Simulation summary

crystal, space group, system, functional, remark, electron affinity χ [eV]
LuGaO3, C2/m, "(001) surface, 6.0 Å film", PBE+D3(BJ), -, 4.4
α-cristobalite-like CO2, -, "(001) surface plane, 4.2 Å thick layer", HSE06, -, 3.2
Sn2SeS3, P-3m1, "sheet, 1 layer", LDA, -, 5.6
BN, -, "Si incorporated on the B sublattice in a sheet, +1.6% in-plane biaxial strain, 1 in 16 substituted", LDA, -, 3.2
SnGeO4, Cmmm, "(100) surface plane, 9.7 Å thick layer", WC, -, 7.3
BeZnO2, I-42d, "(110) surface plane, 9.1 Å thick layer", HSE06@PBE, -, 3.4
Na3PS4, -, "(001) slab, film thickness ~14 Å, plane indexed on the ordered lattice", WC, -, 3.3
SnGeS4, I41/a, "freestanding sheet, 2L", r2SCAN, -, 4.5
Ga3AsSb2, Imm2, "(010) surface plane, 19.0 Å thick layer", PBEsol, -, 4.3
Zr2PtSe2S4, -, freestanding sheet, HSE06@PBE, -, 4.6
W6PS5Se6, -, "sheet, middle pair", HSE06, "doubtful: a missing or small moment may come from starting with too little spin, or none", 5.1
In5P3As2, I-4m2, "(100) surface plane, 8.6 Å thick layer", WC, -, 3.9
AlBN2, P3m1, "(11-20) surface plane, 8.6 Å thick layer", LDA, -, 2.8
InTe, I4/mcm, "(101) surface plane, 5.4 Å thick layer", PBEsol, -, 4.1
In5As2Sb3, I-4m2, "(100) surface plane, 9.2 Å thick layer", PBE, -, 4.1
ZrGeTe4, Cmc21, "(110) surface plane, 7.7 Å thick layer", PBE, -, 4.3
Na4SnS4, P-421c, "(001) surface plane, 6.9 Å thick layer", r2SCAN, -, 3.6
GaAl2P3, P3m1, "(11-20) surface plane, 3.9 Å thick layer", PBE, -, 3.8
cinnabar (HgS), -, "(10-10) surface plane, 11.9 Å thick layer", LDA, -, 4.7
half-Heusler YNiBi, -, "(110) surface plane, 13.5 Å thick layer", PBEsol, -, 3.3
CdZn4S4Te, R3m, "(11-20) surface, 4.0 Å film", PBE+D3(BJ), -, 3.1
GaAlPSb, R3m, "(11-20) surface plane, 4.2 Å thick layer", LDA, -, 3.8
HgMg4Te5, I-4, "(100) surface plane, 10.2 Å thick layer", PBEsol, -, 4.0
wurtzite SiGe, -, "(10-10) surface plane, film thickness: 13.6 Å, termination: H", HSE06@PBE, -, 3.4